Simulation summary

Task: estimate the LAK on r²SCAN geometries result for an O atom (bonded to 1 In, 1 Ga and 1 Zn; 3.69 Å from the defect) at interstitial H (charge +1; as a hydroxyl; nearest metals Zn at 2.2 Å, Ga at 2.3 Å, In at 2.4 Å, In at 2.6 Å and Zn at 2.7 Å) in InGaZnO4 in the amorphous phase (remark: such values missed their lab check; a learned potential made the glass).
Answer: ¹⁷O quadrupolar coupling constant C_Q 5.63 MHz

Q: What does PBE0-D3(BJ)//ωB97X-D3(BJ) give for the gas-phase dissociation TaF5(NHMe2) → TaF5 + HNMe2 (remark: not checked against measurements)?
A: The D_0 is 1.44 eV.

Q: What does HSE06 ΔSCF on r²SCAN geometries give for an In atom (neighbours O at 2.13, 2.14, 2.18, 2.22 and 2.29 Å; H at 1.91 Å; nearest metal Zn at 3.09 Å; 1.91 Å from the defect) at an O vacancy holding one H (charge +1; as H on metal; the missing O was bonded to 3 In; nearest metals In at 2.0 Å, In at 2.1 Å, In at 2.2 Å, In at 3.2 Å and Ga at 3.6 Å) in non-crystalline In–Ga–Zn oxide with [In]:[Ga]:[Zn] = 3:1:1 (remark: not checked against measurements; a learned potential made the glass; without the cell's charged background, about 0.2 eV higher per unit of positive charge)?
A: The In 3d core-level shift (CLS) from the mean In binding energy in the pristine film is 0.06 eV.

Task: estimate the HSE06 on r²SCAN+rVV10 geometries result for vacancy-compensated Lu-doped Hf0.5Zr0.5O2 in the antipolar Pbca structure, 6.25% Lu on cation sites, 1.56% V_O on O sites (stress-free, Hf15Zr15Lu2O63 SQS supercell, one configuration) (remark: not checked against measurements).
Answer: energy relative to the polar orthorhombic Pca2_1 phase -7.3 meV per formula unit

Task: estimate the PBEsol ΔSCF on r²SCAN+rVV10 geometries result for a surface Si atom (bonded to 4 Ni and Si, and to Mo of the adsorbate; 0.2 Å below the adsorbate-free surface's top heavy atom) beside reacted MoCl5 (split into Cl4Mo (on Ni and Si) and Cl (on Si)) on clean NiSi(010) (Pnma setting, b the shortest axis) (coverage 0.89 × 10¹⁴ cm⁻²) (remark: its lab check passed, but had no case like this; the thin slab distorts; the surface is metastable, as it has a lower form; other products may be lower).
Answer: silicon 2p3/2 electron binding energy below the Fermi level after calibration against a single experimental peak 99.16 eV and Si 2p3/2 core-level shift with respect to the substrate line -0.61 eV

Task: estimate the rev-vdW-DF2 result for adsorbed O2 on the Si-terminated (011) surface of MnP-type RhSi (axis convention b < a < c).
Answer: nearest-neighbour O_ads–Si_surf distance 1.72 angstrom and O–O bond length in the adsorbate 1.56 angstrom

Task: estimate the DFT-LDA result for Ca/Mo co-doped tetragonal HfO2 (P42/nmc) with 6.25% Ca and 6.25% Mo on the cation sites (stress-free, Hf28Ca2Mo2O64 SQS supercell, one configuration) (remark: the same calculation in r2SCAN+rVV10 missed its lab check; the tetragonal cell is distorted, and is tetragonal only on average).
Answer: energy relative to the polar orthorhombic Pca2_1 phase 8.8 meV per formula unit

Task: estimate the PBEsol on rescaled r²SCAN geometries result for a freestanding (10-10) thin film (t = 0.84 nm) of hexagonal molybdenum monophosphide (space group P-6m2, hexagonal) (asymmetric slab of 6 atomic layers, ordered H adlayer of 9.7 atoms/nm² on the P-terminated top surface, T = 300 K, transport along [1-210]) (remark: not checked against measurements).
Answer: ballistic Landauer conductance per unit width at μ − E_F = -0.2 eV 6.17 G₀/nm, ballistic Landauer conductance per unit width at μ − E_F = -0.1 eV 6.22 G₀/nm, ballistic Landauer conductance per unit width at μ − E_F = +0.1 eV 7.98 G₀/nm and ballistic Landauer conductance per unit width at μ − E_F = +0.2 eV 7.08 G₀/nm